First-principles data

formula & space group & system & theory & remark & result \\
\hline
Cu₃Ag₄ (100) surface & C2/m & 9.4 Å thick film & r2SCAN meta-GGA & - & mean nearest-neighbour (NN) spacing 2.579 angstrom; slab thickness d between the centres of the outermost atoms 7.749 angstrom; min. internuclear distance 2.435 angstrom \\
CrIr5 & - & (10-10) film, about 12 Å thick ({11-20} on the underlying hexagonal axes), with Co for the outermost Ir & DFT (PBEsol) & doubtful & mean nearest-neighbour (NN) spacing 2.522 angstrom; distance between the outermost atomic planes 10.32 angstrom; separation between a replacement atom and the closest atom in the rest of the thin film 2.447 angstrom \\
Ti2Pt3Zn2 & R-3m & (0001) surface, 13.2 Å film & r2SCAN meta-GGA & - & mean nearest-neighbour (NN) spacing 2.565 angstrom; slab thickness d between the centres of the outermost atoms 11.74 angstrom; min. internuclear distance 2.526 angstrom \\
Ga₂Au₃Y (100) surface & C2/m & 15.2 Å thick film & r2SCAN meta-GGA & - & mean nearest-neighbour (NN) spacing 2.653 angstrom; slab thickness d between the centres of the outermost atoms 14.38 angstrom; min. internuclear distance 2.523 angstrom \\
Ag₂SiSeTe₂ (010) surface & Cmc2₁ & 7.4 Å thick film & HSE06 hybrid DFT & - & mean nearest-neighbour (NN) spacing 2.480 angstrom; slab thickness d between the centres of the outermost atoms 4.825 angstrom; min. internuclear distance 2.154 angstrom \\
Fe₁₀Si (100) surface & C2/m & 5.0 Å thick film & r2SCAN meta-GGA & - & mean nearest-neighbour (NN) spacing 2.423 angstrom; slab thickness d between the centres of the outermost atoms 4.507 angstrom; min. internuclear distance 2.373 angstrom \\
Pd₃NbMg₂ (110) surface & P4/mmm & 6.2 Å thick film & r2SCAN meta-GGA & - & mean nearest-neighbour (NN) spacing 2.697 angstrom; slab thickness d between the centres of the outermost atoms 4.619 angstrom; min. internuclear distance 2.658 angstrom \\
RuIr4Co3 & P4/mmm & (110) surface, 3.7 Å film & r2SCAN meta-GGA & - & mean nearest-neighbour (NN) spacing 2.498 angstrom; slab thickness d between the centres of the outermost atoms 1.862 angstrom; min. internuclear distance 2.447 angstrom \\
CoFeTi₂Sb₂ (110) surface & I4̄2d & 8.3 Å thick film & DFT (PBEsol) & - & mean nearest-neighbour (NN) spacing 2.386 angstrom; slab thickness d between the centres of the outermost atoms 6.482 angstrom; min. internuclear distance 2.281 angstrom \\
Li₂S (010) surface & Pnma & 3.8 Å thick film & HSE06 hybrid DFT & - & mean nearest-neighbour (NN) spacing 2.282 angstrom; slab thickness d between the centres of the outermost atoms 2.071 angstrom; min. internuclear distance 2.281 angstrom \\
BiCuBaTe₃ (010) surface & P2₁/m & 8.8 Å thick film & HSE06 hybrid DFT & - & mean nearest-neighbour (NN) spacing 2.864 angstrom; slab thickness d between the centres of the outermost atoms 7.554 angstrom; min. internuclear distance 2.576 angstrom \\
Cu₃Co₃Ta₂ (010) surface & Cm & 5.4 Å thick film & DFT (PBEsol) & - & mean nearest-neighbour (NN) spacing 2.452 angstrom; slab thickness d between the centres of the outermost atoms 3.591 angstrom; min. internuclear distance 2.388 angstrom \\
Ir₅Ru (100) surface & Cmmm & 5.7 Å thick film & r2SCAN meta-GGA & - & mean nearest-neighbour (NN) spacing 2.635 angstrom; slab thickness d between the centres of the outermost atoms 3.684 angstrom; min. internuclear distance 2.620 angstrom \\
AlCu₃Pt₄ (100) surface & C2/m & 3.9 Å thick film & r2SCAN meta-GGA & - & mean nearest-neighbour (NN) spacing 2.539 angstrom; slab thickness d between the centres of the outermost atoms 2.533 angstrom; min. internuclear distance 2.498 angstrom \\
Ag₂GeSTe₂ (100) surface & Cmc2₁ & 6.5 Å thick film & HSE06 hybrid DFT & - & mean nearest-neighbour (NN) spacing 2.488 angstrom; slab thickness d between the centres of the outermost atoms 4.453 angstrom; min. internuclear distance 2.320 angstrom \\
Pd5Ag7 & C2/m & (100) surface, 19.3 Å film & r2SCAN meta-GGA & - & mean nearest-neighbour (NN) spacing 2.799 angstrom; slab thickness d between the centres of the outermost atoms 17.85 angstrom; min. internuclear distance 2.748 angstrom \\
MoCu₂Cl₆ & R3 & nanosheet, 2-layer stack & r²SCAN+D3(BJ) & - & mean nearest-neighbour (NN) spacing 2.231 angstrom; distance between the outermost atomic planes 8.672 angstrom; average interlayer spacing 5.781 angstrom \\
GaCoRhHf (110) surface & F4̄3m & 6.5 Å thick film & DFT (PBEsol) & - & mean nearest-neighbour (NN) spacing 2.548 angstrom; slab thickness d between the centres of the outermost atoms 4.514 angstrom; min. internuclear distance 2.459 angstrom \\
CaHf2Ir2 & I4/mmm & (100) surface, 6.6 Å film & r2SCAN meta-GGA & - & mean nearest-neighbour (NN) spacing 2.714 angstrom; slab thickness d between the centres of the outermost atoms 4.447 angstrom \\
CsScMnBr6 & P312 & (11-20) surface, 10.2 Å film & HSE06 hybrid DFT & - & mean nearest-neighbour (NN) spacing 2.686 angstrom; slab thickness d between the centres of the outermost atoms 10.87 angstrom; min. internuclear distance 2.454 angstrom \\
ZnTi₂Ge₃ (010) surface & Amm2 & 5.5 Å thick film & r2SCAN meta-GGA & - & mean nearest-neighbour (NN) spacing 2.586 angstrom; min. internuclear distance 2.527 angstrom \\
V₃P (100) surface & I4̄ & 11.6 Å thick film & r2SCAN meta-GGA & - & mean nearest-neighbour (NN) spacing 2.319 angstrom; slab thickness d between the centres of the outermost atoms 10.56 angstrom; min. internuclear distance 2.162 angstrom \\
Mg2La3Ag & P4/mmm & (101) surface, 11.0 Å film & r2SCAN meta-GGA & - & mean nearest-neighbour (NN) spacing 3.247 angstrom; slab thickness d between the centres of the outermost atoms 10.02 angstrom; min. internuclear distance 3.106 angstrom \\
CaBaSi (010) surface & Pnma & 12.5 Å thick film & r2SCAN meta-GGA & - & mean nearest-neighbour (NN) spacing 3.090 angstrom; slab thickness d between the centres of the outermost atoms 10.73 angstrom; min. internuclear distance 2.907 angstrom \\
Cs2RbAsF6 & Fm-3m & (110) surface, 13.3 Å film & HSE06 hybrid DFT & - & mean nearest-neighbour (NN) spacing 2.317 angstrom; slab thickness d between the centres of the outermost atoms 12.95 angstrom; min. internuclear distance 1.787 angstrom \\
Ni₂TiSi₂ (100) surface & P4/nmm & 3.6 Å thick film & r2SCAN meta-GGA & - & mean nearest-neighbour (NN) spacing 2.287 angstrom; slab thickness d between the centres of the outermost atoms 2.246 angstrom; min. internuclear distance 2.201 angstrom \\
TiWO₄ & - & (110)-oriented slab, ~7 Å slab cut parallel to {100} of the tetragonal parent structure, with Se occupying the outermost O sites & DFT (PBEsol) & - & mean nearest-neighbour (NN) spacing 2.003 angstrom; distance between the outermost atomic planes 8.386 angstrom; separation between a replacement atom and the closest atom in the rest of the thin film 2.379 angstrom \\
PtMo₂Ti₃ (110) surface & P4/mmm & 4.4 Å thick film & r2SCAN meta-GGA & - & mean nearest-neighbour (NN) spacing 2.579 angstrom; slab thickness d between the centres of the outermost atoms 2.186 angstrom; min. internuclear distance 2.569 angstrom \\
Nb3Ni2 & I4/mmm & (110) surface, 4.5 Å film & r2SCAN meta-GGA & - & mean nearest-neighbour (NN) spacing 2.480 angstrom; slab thickness d between the centres of the outermost atoms 2.222 angstrom; min. internuclear distance 2.413 angstrom \\
InIr₂Mg (110) surface & Fm3̄m & 6.7 Å thick film & r2SCAN meta-GGA & - & mean nearest-neighbour (NN) spacing 2.655 angstrom; slab thickness d between the centres of the outermost atoms 4.910 angstrom; min. internuclear distance 2.554 angstrom \\
AlPS₄ & C2/m & nanosheet, 2-layer stack & HSE06+D3 & - & mean nearest-neighbour (NN) spacing 2.088 angstrom; distance between the outermost atomic planes 10.05 angstrom; average interlayer spacing 6.381 angstrom \\
Pt₆Y₂Si (0001) surface & R3̄m & 5.8 Å thick film & r2SCAN meta-GGA & - & mean nearest-neighbour (NN) spacing 2.499 angstrom; slab thickness d between the centres of the outermost atoms 3.386 angstrom; min. internuclear distance 2.372 angstrom \\